Computed values

compound	space group	system	method	result
ThMgAsN	P3m1	-	HSE06	calculated band gap 1.9 eV
nickel orthosilicate	Fd-3m	temperature: 300, grain: 20	r²SCAN+U	share of the heat-carrying phonons' scattering that is by four-phonon collisions at 300 K by the Boltzmann equation in r2SCAN+U 2.8 %; free path beyond which half of the heat is carried at 300 K by the Boltzmann equation in r2SCAN+U 122.2 nm
Lu₂CrTh₃O₁₂	Cm	-	r²SCAN	volume 14 Å³ per atom
Ag2ZnSnS4	I-42m	bands: hse06, direction: fastest, kelvin: 300, field: 100, length: 50	ensemble Monte Carlo (on r²SCAN's valleys corrected by HSE06)	maximum drift velocity of electrons 1.69 10⁷ cm/s; field at which electrons reach 90% of their maximum velocity 30 kV/cm; field at the electrons' peak velocity 43 kV/cm; fall of the electrons' velocity between the field of its maximum and twice that field 24 %; drift velocity of electrons at 100 kV/cm 1.17 10⁷ cm/s; mean energy of electrons at 100 kV/cm 0.523 eV
CdIn₂GeN₄	I-42m	-	r²SCAN+rVV10	volume 14 Å³ per atom
CuBe₂AlO₄	P-3m1	temperature: 300	r²SCAN+U	lattice thermal conductivity in its best direction at 300 K by the Boltzmann equation in r2SCAN+U 102.87 W/(m K); mean lattice thermal conductivity with one isotope of each element at 300 K by the Boltzmann equation in r2SCAN+U 88.98 W/(m K); share of the heat-carrying phonons' scattering that is by four-phonon collisions at 300 K by the Boltzmann equation in r2SCAN+U 5.5 %; free path beyond which half of the heat is carried at 300 K by the Boltzmann equation in r2SCAN+U 54.2 nm; lattice thermal conductivity along a at 300 K by the Boltzmann equation in r2SCAN+U 102.87 W/(m K); lattice thermal conductivity along b at 300 K by the Boltzmann equation in r2SCAN+U 102.87 W/(m K)
MoBe₂C₂	P6₃/mmc	temperature: 300	r²SCAN	share of the heat-carrying phonons' scattering that is by four-phonon collisions at 300 K by the Boltzmann equation in r2SCAN 1.0 %; free path beyond which half of the heat is carried at 300 K by the Boltzmann equation in r2SCAN 156.4 nm; rise in the lattice thermal conductivity in r2SCAN at 300 K with one isotope of each element 16.5 %
Zn2GeO4	I-42d	(112) surface	r²SCAN	surface energy 1.2 J/m²
ZnIn₄Se₅	P-3m1	-	r²SCAN	calculated band gap 1.1 eV
RbZn₂Sb₂(103)	I4/mmm	-	r²SCAN	work function 4.1 eV
CoCr(BO3)2	P2/c	-	Boltzmann equation in r²SCAN+U	share of the lattice thermal conductivity that is tunnelling between modes at 300 K by the Boltzmann equation in r2SCAN+U 1.22 %; mean width of the phonons, as a share of their frequency, at 300 K by the Boltzmann equation in r2SCAN+U 0.57 %
ScCo₄Cd(110)	F-43m	-	r²SCAN	surface energy 2.0 J/m²